Simulation summary

CNSc (space group C2/m)
functional: r2SCAN
mean atomic volume: 11.7 A^3/atom

tetragonal PbTiO3 (space group P4mm), +1% biaxial strain in the (110) plane
functional: PBEsol
cell parameter a: 3.871 Å
volumetric mass density: 7.809 g/cc
average nearest-neighbor distance ⟨dNN⟩: 1.991 Å
minimum distance from Ti to its nearest neighbors: 1.757 Å
maximum first-shell Ti–neighbour separation r_max: 1.975 Å
lattice strain Δd/d0 of the (110) planes: -0.515 %
measured: unstrained PbTiO3 (P4mm): density = 7.9 g/cm³ (single crystal); unstrained PbTiO3 (tetragonal perovskite, P4mm): a = 3.904, c = 4.152 Å (300 K)

CoMo2PdSi2 (space group R-3m), cell parameters taken from Mo2CoNiSi2
functional: PBE
near-Fermi-level density of states (DOS, window half-width ≈ 0.2 eV): 0.709 states/eV per atom

C2GeSi (space group P3m1), P3m1 ordering, 38% unlike pairs
functional: LDA
remark: doubtful: it includes the strain energy of another functional's geometry
total energy minus that of the P3m1 configuration in which 25% of pairs are unlike: -3.400 meV/atom

Mg6S5Te (space group P3m1)
functional: revPBE
computed direct band gap: 1.419 eV

MnFeNi2P2 (space group Pmn21), +2% uniaxial strain along [100]
functional: PET-OMat-S (machine-learned potential)
mean atomic volume: 11.2 A^3/atom

AlBiFe6N2 (space group Fm-3m)
functional: PET-OMat-S (machine-learned potential)
VRH shear modulus G: 59.29 GPa
Young's modulus (Voigt–Reuss–Hill average): 145.7 GPa

Au3Ga (space group Pm-3m)
functional: PBE
bulk elastic modulus: 122 GPa

AlGa3P4 (space group P3m1), -2% uniaxial deformation along [0001]
functional: WC
hole conductivity effective mass (directional harmonic mean): 0.269 m_0

Sn (space group Pm-3m)
functional: optB88-vdW
near-Fermi-level density of states (DOS, window half-width ≈ 0.4 eV): 0.617 states/eV per atom
ω_max(Γ) of the simulation cell: 114.7 cm⁻¹

As3In5Sb2 (space group I-4m2), -2.4% equibiaxial strain in (001)
functional: PBEsol
cell parameter a: 4.334 Å
c-axis lattice parameter: 31.99 Å
volumetric mass density: 5.761 g/cc
average nearest-neighbor distance ⟨dNN⟩: 2.681 Å
minimum distance from Sb to its nearest neighbors: 2.771 Å
maximum first-shell Sb–neighbour separation r_max: 2.774 Å

CdCl2, freestanding sheet
functional: SCAN
lowest zone-center optical phonon frequency (negative if imaginary): 106.2 cm⁻¹

BiInSTe2, freestanding sheet
functional: HSEsol
computed band gap: 1.01 eV

BiSbSe2 (space group P3m1)
functional: r²SCAN+D3(BJ)
remark: doubtful: it includes the strain energy of another functional's geometry
formation energy per atom: -0.32 eV per atom

In3N4Zr (space group Pm-3m)
functional: PBEsol
lowest zone-center optical phonon frequency (negative if imaginary): 117.6 cm⁻¹

CdF4Fe (space group I4/mcm)
functional: PBE+U
maximum spin magnetic moment on a single atom: 3.790 μB

Br2H4MnO2 (space group C2/m)
functional: PBEsol
remark: not the ground state
magnetic moment per atom: 0.56 μ_B/atom

PdPtTe4 (space group P21/c), +2.4% uniaxial deformation along [001]
functional: r2SCAN
maximum first-shell Te–neighbour separation r_max: 3.068 Å
average lateral strain: -0.908 %

Al2CGeMg (space group P3m1), +2.4% uniaxial deformation along [0001]
functional: PBE
mean atomic volume: 15.9 A^3/atom

Ba3Sb (space group Fm-3m)
functional: PBE
mean atomic volume: 42.3 A^3/atom

Al6N5P (space group Cm)
functional: PET-OMat-S (machine-learned potential)
lowest zone-center optical phonon frequency (negative if imaginary): 136.4 cm⁻¹

AlGaIn2Sb4 (space group Pmm2)
functional: r2SCAN
computed direct band gap: 0.444 eV

AlGa4InN6 (space group P3m1)
functional: mBJ
computed direct band gap: 1.954 eV

InO3Sc (space group R3c), at a pressure of 6 GPa
functional: HSE06
computed band gap: 4.63 eV

Ba2O6TiZr (space group P4/mmm), P4/mmm before relaxation
functional: r2SCAN
mean atomic volume: 13.8 A^3/atom

AlGa3In2N6 (space group P3m1)
functional: LDA
remark: doubtful: it includes the strain energy of another functional's geometry
formation energy per atom: -0.82 eV per atom

Ta5MoN6 (space group Pmm2)
functional: rev-vdW-DF2
near-Fermi-level density of states (DOS, window half-width ≈ 0.4 eV): 0.195 states/eV per atom

β-AuTi3, -1% equibiaxial strain in (001)
functional: PET-MAD-S 1.6 (machine-learned potential)
strain energy Es: 2.873 meV/atom
average in-plane normal stress (+ tensile, − compressive): -2.785 GPa

AlAs2Ga (space group P2/m)
functional: PBE
remark: doubtful: the gap is so narrow that the bands may be crossed or inverted
computed direct band gap: 0.250 eV

Ba3Sn2TiO9 (space group P4/mmm), -0.8% biaxial strain in the (100) plane
functional: PET-MAD-S 1.6+D3(BJ) (machine-learned potential)
strain energy Es: 1.874 meV/atom
average in-plane normal stress (+ tensile, − compressive): -2.852 GPa

CoGaO3 (space group Pm-3m), cell parameters taken from InCoO3
functional: LDA
near-Fermi-level density of states (DOS, window half-width ≈ 0.2 eV): 0.709 states/eV per atom
degree of spin polarisation around EF: -63.06 %
maximum spin magnetic moment on a single atom: 1.352 μB

CuMnSe2 (space group P3m1)
functional: LDA
remark: doubtful: it includes the strain energy of another functional's geometry
formation energy per atom: -0.02 eV per atom